Calculated properties

r2SCAN meta-GGA gives PtRuO4 (Cmmm) a ρ_calc of 9.30 g/cm³, an E_compound − E_competing phases of 7 meV atom⁻¹, an E_coh per atom of 4.81 eV atom⁻¹ and a total DOS at the Fermi energy of 0.06 per eV per atom. r2SCAN meta-GGA predicts that Ba3MgZn2O6 (P3112) has a bulk modulus of 91 GPa. r²SCAN+rVV10 gives SnSi2S5 (P41212) a calculated lowest direct bandgap of 2.43 eV. r2SCAN meta-GGA gives TmNb3MoS8 (P63/mmc) a mean atomic volume of 20.0 Å³ per atom. r²SCAN+U gives Ba2Nd2Fe4O11 (Cmmm) a ρ_calc of 6.57 g/cm³ and an E_compound − E_competing phases of 2 meV atom⁻¹. r²SCANh gives Cu16BeGa6ZrB8S32 (P-4) a calculated E_gap with SO coupling of 1.59 eV, a ρ_calc of 4.23 g/cm³ and an E_compound − E_competing phases of 24 meV atom⁻¹. HSE06 hybrid DFT gives Bi12Ta3ReO28 (P1) a mean atomic volume of 15.0 Å³ per atom. r2SCAN meta-GGA predicts that the (211) surface of La2YScO6 (P21/c) has a surface energy γ of 1.17 J m-2. r2SCAN meta-GGA predicts that CoIrN4I3 (Cmmm) has a formation energy of 0.02 eV atom⁻¹. r2SCAN meta-GGA predicts that a neutral manganese vacancy (VMn) in MnCo3Si6 (P-3m1) (manganese chemical potential at its upper limit) has an E_form of -0.11 eV. r2SCAN meta-GGA gives a neutral oxygen vacancy (VO) in Ta3NbO4(AsO4)4 (P21) (oxygen chemical potential at its upper limit) an E_form of 2.11 eV. r2SCAN meta-GGA predicts that Ta2Fe3AlSb (Pnma) has a ρ_calc of 11.00 g/cm³ and an E_coh per atom of 5.29 eV atom⁻¹. SCAN gives Ru2Nb3O10 (P42/mnm) a calculated band gap of 0.00 eV. r2SCAN meta-GGA predicts that a neutral aluminum vacancy (VAl) in Fe2PdAl2B2 (Cmmm) has a net moment change per monovacancy (ΔM_vac) of 0.40 μ_B. r²SCAN+D4 gives the (0001) surface of AlTiTe3Cl (P-3m1) a surface energy γ of 0.07 J m-2. r2SCAN meta-GGA gives LuYO2(O2) (Cm) a formation energy of -3.21 eV atom⁻¹.